Computed values

scandium titanium tin nitride (Sc2TiSnN) (P4/mmm, no. 123), Fe atom occupying a Sn lattice site (Fe_Sn), 25% Fe doping / DFT-HSE06 / DOS within ~0.4 eV of E_F: 0.421 states/eV per atom